Relaxed structures from a DFT study of interstitial Cl at the perfect 60° dislocation in Si (Fd-3m)

They can include metastable forms and reference structures, such as a clean host or a free molecule. Learned potentials proposed many of the starting structures, and made any amorphous part.

The defect in the dipole's cell (ClSi576, charge -1), relaxed in r2SCAN:
577
Lattice="18.2425 -18.9558 -1.0481 21.6862 18.9558 0.6063 0 0 15.3992" pbc="T T T"
Si 23.801 -0.396 -0.185
Si 25.943 0.451 -0.192
Si 17.601 -2.759 -0.064
Si 19.858 -16.196 0.009
Si 22.13 -15.394 0.021
Si 20.027 -6.721 0.048
Si 22.234 -5.925 0.045
Si 15.455 -3.598 0.005
Si 22.047 -3.561 -0.04
Si 24.242 -2.739 -0.025
Si 15.572 -15.399 0.066
Si 15.676 -13.059 0.135
Si 22.282 -13.032 0.07
Si 24.548 -12.275 0.11
Si 17.875 -12.237 0.088
Si 17.893 -9.883 0.105
Si 24.57 -9.889 0.106
Si 20.099 -9.08 0.08
Si 13.487 -6.838 0.144
Si 26.762 -6.696 0.115
Si 15.626 -5.951 0.085
Si 28.405 -3.573 0.087
Si 11.282 -3.181 0.141
Cl 30.121 -2.167 0.148
Si 13.539 -9.156 0.174
Si 26.819 -9.107 0.164
Si 29.028 -5.878 0.175
Si 11.339 -9.888 0.342
Si 10.879 -0.932 0.328
Si 32.32 -2.483 0.376
Si 9.115 -6.143 0.482
Si 38.837 -0.426 0.513
Si 32.495 -0.136 0.451
Si 34.72 0.502 0.516
Si 6.899 -6.784 0.604
Si 9.126 -3.856 0.588
Si 35.05 2.811 0.733
Si 4.975 -2.737 0.755
Si 30.809 3.835 0.901
Si 33.036 6.761 0.88
Si 5.429 -0.402 0.967
Si 7.701 0.319 1.034
Si 1.17 0.423 0.972
Si 30.818 6.122 1.003
Si 8.403 2.626 1.132
Si 28.592 9.864 1.141
Si 29.077 0.894 1.155
Si 28.655 3.14 1.345
Si 10.837 3.295 1.34
Si 10.84 5.748 1.294
Si 26.441 6.809 1.336
Si 13.084 9.062 1.312
Si 26.393 9.13 1.308
Si 24.29 13.072 1.349
Si 17.672 5.911 1.432
Si 24.295 5.935 1.396
Si 13.089 6.636 1.358
Si 19.884 6.707 1.431
Si 19.831 9.069 1.401
Si 15.34 9.852 1.374
Si 22.042 9.876 1.376
Si 15.404 12.241 1.374
Si 22.086 12.235 1.395
Si 17.672 13.012 1.413
Si 24.445 15.424 1.417
Si 15.613 2.727 1.494
Si 22.304 2.75 1.542
Si 17.822 3.546 1.514
Si 24.457 3.582 1.477
Si 17.882 15.374 1.466
Si 20.146 16.192 1.477
Si 13.96 -0.457 1.673
Si 20.519 -0.409 1.726
Si 27.176 -0.292 1.743
Si 16.098 0.389 1.661
Si 22.697 0.408 1.735
Si 18.723 -3.567 1.88
Si 14.356 -2.808 1.925
Si 20.901 -2.758 1.871
Si 16.579 -16.233 1.977
Si 18.803 -15.391 1.95
Si 18.952 -13.034 2.004
Si 21.182 -12.233 1.998
Si 21.212 -9.87 2.007
Si 16.794 -9.097 2.037
Si 23.444 -9.086 2.024
Si 16.722 -6.745 2.012
Si 23.381 -6.713 1.986
Si 18.903 -5.926 1.967
Si 25.606 -5.901 2.031
Si 12.347 -3.911 2.045
Si 25.377 -3.525 1.978
Si 14.598 -12.264 2.07
Si 14.612 -9.927 2.097
Si 27.966 -9.92 2.111
Si 30.219 -6.62 2.147
Si 12.423 -6.193 2.122
Si 27.568 -2.647 2.07
Si 32.526 -5.894 2.238
Si 10.233 -9.168 2.306
Si 31.235 0.709 2.259
Si 10.217 -6.867 2.366
Si 32.798 -3.523 2.394
Si 35.106 -2.755 2.383
Si 8.108 -2.947 2.548
Si 35.589 -0.418 2.457
Si 37.84 0.388 2.47
Si 5.852 -5.959 2.553
Si 5.921 -3.63 2.649
Si 33.999 3.616 2.679
Si 10.832 -0.9 2.773
Si 31.788 2.94 2.762
Si 34.075 5.946 2.779
Si 2.205 -0.393 2.901
Si 4.48 0.418 2.938
Si 8.556 -0.663 2.955
Si 4.971 2.751 2.995
Si 29.722 6.821 2.979
Si 29.694 9.126 3.038
Si 7.307 3.473 3.06
Si 7.425 5.862 3.093
Si 27.555 6.039 3.243
Si 9.708 6.603 3.196
Si 11.956 9.901 3.218
Si 25.304 9.934 3.227
Si 12.141 2.627 3.32
Si 14.28 5.878 3.304
Si 16.515 6.687 3.344
Si 23.189 6.726 3.32
Si 16.477 9.065 3.31
Si 23.131 9.08 3.295
Si 18.715 9.853 3.326
Si 18.771 12.219 3.339
Si 25.332 12.263 3.26
Si 21.007 13.027 3.332
Si 25.561 2.793 3.418
Si 14.386 3.495 3.382
Si 21.17 3.558 3.448
Si 27.654 3.712 3.373
Si 21.004 5.916 3.363
Si 21.199 15.385 3.396
Si 23.43 16.229 3.374
Si 12.674 0.306 3.5
Si 18.985 2.75 3.461
Si 17.205 -0.421 3.63
Si 19.368 0.404 3.623
Si 23.909 -0.385 3.682
Si 26.087 0.481 3.682
Si 22.041 -3.557 3.83
Si 17.608 -2.764 3.796
Si 19.863 -16.191 3.865
Si 15.512 -15.432 3.906
Si 22.13 -15.381 3.873
Si 22.288 -13.02 3.922
Si 17.86 -12.249 3.937
Si 20.096 -9.083 3.931
Si 20.028 -6.721 3.898
Si 15.625 -5.957 3.942
Si 22.236 -5.922 3.901
Si 15.465 -3.602 3.851
Si 11.204 -3.001 3.853
Si 24.234 -2.737 3.875
Si 15.654 -13.079 3.975
Si 24.553 -12.258 3.959
Si 17.888 -9.891 3.956
Si 24.589 -9.87 3.956
Si 26.84 -9.074 4.015
Si 13.499 -6.876 4.049
Si 26.818 -6.654 3.97
Si 29.068 -5.771 4.035
Si 29.06 -3.332 3.956
Si 13.542 -9.187 4.055
Si 11.336 -9.909 4.199
Si 31.516 -2.62 4.185
Si 32.114 -0.295 4.208
Si 9.124 -6.098 4.319
Si 34.459 0.413 4.33
Si 6.91 -6.757 4.445
Si 9.119 -3.798 4.411
Si 38.857 -0.435 4.381
Si 5.001 -2.739 4.623
Si 34.971 2.735 4.567
Si 33.027 6.738 4.741
Si 1.162 0.431 4.824
Si 30.823 3.776 4.773
Si 5.532 -0.415 4.86
Si 30.812 6.076 4.864
Si 7.873 0.297 4.973
Si 8.436 2.632 4.994
Si 28.596 9.888 4.986
Si 10.845 5.751 5.15
Si 26.429 6.851 5.133
Si 26.39 9.163 5.128
Si 10.851 3.302 5.199
Si 24.298 5.939 5.239
Si 13.092 6.637 5.209
Si 13.082 9.06 5.166
Si 15.337 9.853 5.226
Si 22.042 9.875 5.228
Si 15.389 12.242 5.228
Si 22.088 12.236 5.25
Si 24.296 13.067 5.211
Si 15.602 2.728 5.341
Si 28.735 2.974 5.325
Si 24.449 3.584 5.33
Si 17.668 5.908 5.284
Si 19.882 6.704 5.284
Si 19.83 9.068 5.253
Si 17.662 13.009 5.264
Si 17.897 15.366 5.349
Si 24.462 15.422 5.285
Si 20.151 16.187 5.34
Si 22.298 2.756 5.386
Si 17.818 3.541 5.365
Si 13.826 -0.501 5.495
Si 15.992 0.379 5.496
Si 20.535 -0.409 5.557
Si 22.701 0.414 5.552
Si 18.723 -3.571 5.739
Si 20.898 -2.758 5.731
Si 27.252 -0.317 5.678
Si 16.551 -16.238 5.816
Si 18.784 -15.395 5.796
Si 21.18 -12.231 5.848
Si 23.401 -6.7 5.835
Si 18.91 -5.928 5.819
Si 12.271 -3.742 5.808
Si 25.521 -3.506 5.791
Si 14.354 -2.811 5.761
Si 27.778 -2.638 5.846
Si 18.947 -13.038 5.853
Si 14.61 -12.283 5.925
Si 21.217 -9.866 5.856
Si 16.797 -9.098 5.888
Si 23.453 -9.078 5.873
Si 16.729 -6.744 5.863
Si 12.373 -6.067 5.938
Si 25.635 -5.887 5.875
Si 14.628 -9.956 5.956
Si 27.971 -9.913 5.96
Si 30.222 -6.616 5.985
Si 10.236 -9.149 6.147
Si 32.508 -5.873 6.087
Si 32.644 -3.485 6.123
Si 10.207 -6.845 6.206
Si 34.994 -2.757 6.189
Si 31.396 0.646 6.226
Si 35.505 -0.429 6.251
Si 37.784 0.385 6.289
Si 5.87 -5.955 6.408
Si 8.173 -2.948 6.421
Si 29.112 0.871 6.403
Si 5.97 -3.623 6.511
Si 34.03 3.612 6.538
Si 31.839 2.929 6.636
Si 34.089 5.94 6.632
Si 2.188 -0.389 6.734
Si 4.442 0.433 6.749
Si 4.973 2.758 6.838
Si 29.714 6.841 6.817
Si 8.76 -0.722 6.913
Si 7.308 3.491 6.901
Si 7.426 5.875 6.938
Si 29.697 9.143 6.878
Si 9.709 6.612 7.045
Si 27.586 3.881 7.136
Si 27.508 6.165 7.06
Si 23.138 9.08 7.145
Si 11.956 9.909 7.069
Si 25.322 9.908 7.087
Si 25.351 12.247 7.115
Si 12.144 2.596 7.179
Si 14.383 3.485 7.236
Si 14.276 5.87 7.157
Si 21.012 5.915 7.213
Si 16.509 6.685 7.195
Si 23.199 6.727 7.169
Si 16.472 9.063 7.161
Si 18.709 9.851 7.177
Si 18.761 12.216 7.189
Si 20.998 13.023 7.183
Si 23.417 16.233 7.221
Si 18.987 2.751 7.31
Si 25.567 2.792 7.255
Si 21.174 3.556 7.3
Si 21.194 15.379 7.252
Si 17.201 -0.415 7.443
Si 12.738 0.28 7.425
Si 23.817 -0.398 7.515
Si 19.379 0.404 7.451
Si 25.961 0.441 7.506
Si 17.587 -2.759 7.636
Si 19.857 -16.196 7.708
Si 22.13 -15.388 7.721
Si 20.033 -6.72 7.748
Si 22.243 -5.921 7.746
Si 15.445 -3.599 7.705
Si 22.084 -3.557 7.661
Si 24.297 -2.736 7.679
Si 15.519 -15.438 7.766
Si 15.657 -13.087 7.835
Si 22.29 -13.024 7.77
Si 24.556 -12.259 7.81
Si 17.859 -12.249 7.788
Si 17.89 -9.891 7.805
Si 24.594 -9.868 7.806
Si 20.099 -9.081 7.78
Si 13.484 -6.839 7.843
Si 26.835 -6.644 7.818
Si 15.623 -5.951 7.785
Si 29.095 -3.305 7.836
Si 11.281 -3.181 7.841
Si 13.537 -9.157 7.874
Si 26.846 -9.068 7.865
Si 29.087 -5.756 7.883
Si 11.338 -9.889 8.042
Si 10.88 -0.932 8.029
Si 31.545 -2.634 8.055
Si 32.263 -0.331 8.147
Si 9.114 -6.142 8.182
Si 38.826 -0.432 8.211
Si 34.54 0.39 8.216
Si 6.9 -6.785 8.304
Si 9.127 -3.855 8.288
Si 34.986 2.723 8.43
Si 4.984 -2.738 8.454
Si 30.813 3.831 8.598
Si 33.035 6.76 8.58
Si 5.436 -0.403 8.666
Si 7.705 0.319 8.734
Si 1.16 0.424 8.672
Si 30.819 6.118 8.702
Si 8.406 2.626 8.831
Si 28.592 9.863 8.841
Si 29.064 0.902 8.853
Si 28.656 3.151 9.039
Si 10.837 3.295 9.04
Si 10.84 5.748 8.994
Si 26.442 6.809 9.039
Si 13.081 9.06 9.012
Si 26.394 9.129 9.009
Si 24.291 13.069 9.048
Si 17.671 5.911 9.131
Si 24.297 5.932 9.095
Si 13.088 6.637 9.058
Si 19.884 6.706 9.13
Si 19.831 9.067 9.099
Si 15.333 9.861 9.073
Si 22.042 9.873 9.075
Si 22.087 12.231 9.093
Si 15.382 12.254 9.072
Si 17.652 13.017 9.112
Si 24.458 15.42 9.116
Si 15.612 2.728 9.193
Si 22.306 2.751 9.239
Si 17.821 3.547 9.213
Si 24.46 3.58 9.174
Si 17.831 15.38 9.163
Si 20.112 16.19 9.175
Si 13.96 -0.456 9.373
Si 20.521 -0.408 9.421
Si 16.097 0.391 9.361
Si 22.7 0.409 9.427
Si 20.893 -2.758 9.548
Si 27.189 -0.291 9.456
Si 18.792 -15.392 9.643
Si 18.717 -3.569 9.568
Si 25.525 -3.496 9.635
Si 14.351 -2.808 9.625
Si 16.564 -16.242 9.667
Si 18.951 -13.035 9.7
Si 21.183 -12.229 9.695
Si 21.22 -9.864 9.703
Si 16.791 -9.1 9.734
Si 23.455 -9.073 9.719
Si 16.72 -6.747 9.708
Si 23.406 -6.696 9.681
Si 18.9 -5.927 9.662
Si 25.639 -5.88 9.716
Si 12.343 -3.911 9.746
Si 27.775 -2.607 9.699
Si 14.591 -12.269 9.767
Si 14.61 -9.932 9.794
Si 27.971 -9.918 9.808
Si 30.223 -6.622 9.83
Si 12.421 -6.193 9.821
Si 32.509 -5.882 9.947
Si 10.232 -9.168 10.005
Si 32.642 -3.499 9.996
Si 31.195 0.702 9.968
Si 10.216 -6.867 10.066
Si 34.994 -2.763 10.051
Si 35.544 -0.441 10.134
Si 8.111 -2.947 10.249
Si 37.804 0.381 10.152
Si 5.853 -5.96 10.252
Si 5.925 -3.631 10.349
Si 33.986 3.603 10.371
Si 10.834 -0.9 10.474
Si 31.778 2.927 10.463
Si 34.071 5.935 10.474
Si 2.21 -0.394 10.59
Si 4.483 0.42 10.633
Si 8.558 -0.663 10.655
Si 4.974 2.752 10.691
Si 29.722 6.819 10.677
Si 29.693 9.124 10.737
Si 7.309 3.476 10.757
Si 7.427 5.864 10.79
Si 27.556 6.035 10.945
Si 9.709 6.605 10.895
Si 11.955 9.903 10.918
Si 25.305 9.933 10.927
Si 12.142 2.627 11.02
Si 14.28 5.877 11.003
Si 16.514 6.689 11.043
Si 23.189 6.725 11.018
Si 16.475 9.067 11.005
Si 23.132 9.079 10.994
Si 18.713 9.852 11.022
Si 18.766 12.218 11.029
Si 25.333 12.261 10.959
Si 21.004 13.025 11.027
Si 25.561 2.793 11.118
Si 14.387 3.495 11.082
Si 21.169 3.558 11.145
Si 27.658 3.706 11.074
Si 21.004 5.915 11.062
Si 21.206 15.382 11.072
Si 23.435 16.228 11.062
Si 12.675 0.306 11.2
Si 18.985 2.75 11.159
Si 17.204 -0.421 11.327
Si 19.368 0.403 11.318
Si 23.906 -0.383 11.375
Si 26.084 0.483 11.382
Si 15.464 -3.603 11.548
Si 22.038 -3.559 11.487
Si 17.608 -2.765 11.489
Si 24.23 -2.739 11.483
Si 19.863 -16.191 11.553
Si 15.51 -15.434 11.599
Si 22.13 -15.381 11.567
Si 22.288 -13.02 11.617
Si 17.859 -12.251 11.633
Si 20.095 -9.084 11.625
Si 20.026 -6.722 11.59
Si 15.624 -5.958 11.639
Si 22.234 -5.923 11.585
Si 11.204 -3.001 11.556
Si 15.652 -13.08 11.671
Si 24.553 -12.258 11.655
Si 17.887 -9.892 11.652
Si 24.589 -9.87 11.652
Si 26.841 -9.075 11.711
Si 13.499 -6.878 11.747
Si 26.82 -6.654 11.662
Si 29.071 -5.77 11.722
Si 29.061 -3.329 11.695
Si 13.54 -9.189 11.752
Si 11.334 -9.912 11.896
Si 31.523 -2.623 11.916
Si 32.11 -0.296 11.911
Si 9.124 -6.098 12.019
Si 38.86 -0.436 12.049
Si 34.458 0.409 12.023
Si 6.91 -6.758 12.145
Si 9.119 -3.797 12.113
Si 5.001 -2.739 12.32
Si 34.967 2.733 12.261
Si 33.025 6.734 12.435
Si 1.163 0.43 12.507
Si 30.819 3.772 12.472
Si 5.532 -0.415 12.556
Si 30.809 6.073 12.564
Si 7.872 0.296 12.672
Si 8.436 2.631 12.691
Si 28.595 9.887 12.685
Si 10.845 5.751 12.848
Si 26.429 6.848 12.834
Si 26.391 9.161 12.829
Si 10.851 3.301 12.898
Si 24.296 5.941 12.939
Si 13.092 6.637 12.909
Si 13.084 9.059 12.86
Si 19.83 9.068 12.95
Si 15.338 9.852 12.923
Si 22.042 9.875 12.926
Si 15.392 12.241 12.918
Si 22.088 12.235 12.944
Si 24.296 13.067 12.909
Si 15.602 2.727 13.041
Si 28.735 2.955 13.028
Si 24.446 3.587 13.027
Si 17.668 5.907 12.982
Si 19.882 6.704 12.983
Si 17.666 13.007 12.959
Si 17.905 15.364 12.973
Si 24.461 15.423 12.977
Si 20.157 16.186 13.003
Si 22.296 2.756 13.083
Si 17.818 3.541 13.064
Si 13.828 -0.502 13.195
Si 15.994 0.378 13.195
Si 22.696 0.413 13.246
Si 20.531 -0.41 13.253
Si 18.727 -3.571 13.427
Si 25.363 -3.54 13.431
Si 20.904 -2.758 13.407
Si 27.554 -2.686 13.441
Si 27.23 -0.318 13.388
Si 16.564 -16.229 13.505
Si 18.795 -15.395 13.489
Si 18.947 -13.038 13.549
Si 21.179 -12.237 13.544
Si 23.373 -6.72 13.527
Si 18.911 -5.928 13.514
Si 12.274 -3.743 13.509
Si 14.358 -2.811 13.461
Si 14.614 -12.279 13.622
Si 21.208 -9.874 13.553
Si 16.799 -9.096 13.585
Si 23.44 -9.093 13.567
Si 16.73 -6.742 13.56
Si 12.374 -6.068 13.637
Si 25.598 -5.912 13.553
Si 14.629 -9.953 13.653
Si 27.969 -9.914 13.656
Si 30.227 -6.614 13.664
Si 32.816 -3.511 13.74
Si 10.236 -9.151 13.846
Si 32.533 -5.886 13.797
Si 10.208 -6.847 13.905
Si 35.121 -2.754 13.854
Si 35.557 -0.409 13.928
Si 31.423 0.658 13.929
Si 37.824 0.391 13.971
Si 5.869 -5.955 14.108
Si 8.17 -2.948 14.122
Si 29.124 0.851 14.108
Si 5.965 -3.622 14.212
Si 34.039 3.622 14.233
Si 31.844 2.945 14.34
Si 34.09 5.949 14.328
Si 2.184 -0.388 14.424
Si 4.44 0.431 14.444
Si 4.971 2.757 14.533
Si 29.713 6.84 14.517
Si 8.758 -0.722 14.613
Si 7.308 3.489 14.598
Si 7.425 5.873 14.635
Si 29.697 9.142 14.577
Si 9.709 6.611 14.743
Si 27.589 3.872 14.837
Si 27.509 6.157 14.76
Si 23.137 9.082 14.845
Si 11.96 9.906 14.766
Si 25.321 9.91 14.786
Si 25.349 12.249 14.814
Si 12.144 2.595 14.879
Si 14.383 3.484 14.936
Si 14.277 5.87 14.856
Si 21.011 5.914 14.913
Si 16.511 6.683 14.894
Si 23.197 6.728 14.869
Si 16.475 9.061 14.856
Si 18.712 9.85 14.875
Si 18.769 12.216 14.882
Si 21.002 13.024 14.879
Si 21.19 15.382 14.932
Si 23.414 16.234 14.911
Si 18.988 2.749 15.01
Si 25.56 2.8 14.955
Si 21.174 3.555 14.999
Si 17.203 -0.417 15.143
Si 12.739 0.279 15.124
Si 19.38 0.402 15.151
